First-principles data

* monoclinic hafnium oxide (space group P21/c, No. 14), H-C pair (H_i–C_O), on O bonded to 3 Hf at 2.08 Å on average, magnetization 0 μB per cell at charge +3 and 1 μB per cell at charge +2, not the lowest-energy form at charge +3: HISS (remark: it has rearranged away from the named sites; one charge is never the lowest (negative U); one vibration describes it poorly; such values missed their lab check) HR factor, q = +3, starting at the q = +2 geometry 34, effective phonon frequency ħΩ for charge state +3 in the +3/+2 configuration coordinate diagram 67 meV, effective phonon frequency ħΩ for charge state +2 in the +3/+2 configuration coordinate diagram 41 meV
* α-quartz SiO2 (space group P3221), Zn on Si's site, net spin 1 μB at charge +1 and 0 μB at charge 0, in a metastable form at charge +1: DD-r2SCAN (remark: it has rearranged away from the named sites; the same atoms are lower as another defect; one vibration describes it poorly; such values missed their lab check) HR factor, q = +1, starting at the q = 0 geometry 68, effective phonon frequency ħΩ for charge state +1 in the +1/0 configuration coordinate diagram 19 meV, HR factor, q = 0, starting at the q = +1 geometry 110, effective phonon frequency ħΩ for charge state 0 in the +1/0 configuration coordinate diagram 16 meV, emission FWHM at 0 K for electron capture in charge state +1 0.56 eV, FWHM at 0 K of the luminescence from hole capture by a centre of charge 0 0.51 eV